Computed values

Task: estimate the r2SCAN+rVV10 result for molybdenum ditelluride [No. 187] (remark: elastically unstable).
Answer: density 6.87 g/cm³
As measured, MoTe2 (P63/mmc) has a density of 7.7 g/cm³.

Task: estimate the r2SCAN result for Ca₂Zn₃Si [No. 69].
Answer: density 4.07 g/cm³

Q: What does r2SCAN give for CoZn₂Ga [No. 59]?
A: The density is 8.42 g/cm³.

Task: estimate the r2SCAN+U result for BaCoTaO₅ [No. 15] (remark: elastically unstable).
Answer: density 6.58 g/cm³

Task: estimate the r2SCAN result for SrAu₂Sn₂ [No. 129].
Answer: density 9.48 g/cm³

Task: estimate the r2SCAN result for Ni₂As [No. 129] (remark: elastically unstable).
Answer: density 8.61 g/cm³

Q: What does r2SCAN+U give for MgGaVO₄ [No. 74]?
A: The density is 4.82 g/cm³.

Q: What does r2SCAN give for V₄C [No. 141]?
A: The density is 6.08 g/cm³.

Task: estimate the r2SCAN result for NbCrCo [No. 38].
Answer: density 8.45 g/cm³

Q: What does r2SCAN+rVV10 give for FrNpTe2 [P63/mmc]?
A: The density is 7.09 g/cm³.

Task: estimate the r2SCAN result for MgHf4Zr5 [P4/mmm].
Answer: density 8.64 g/cm³

Task: estimate the r2SCAN result for La12Ru6In [Im-3].
Answer: density 7.20 g/cm³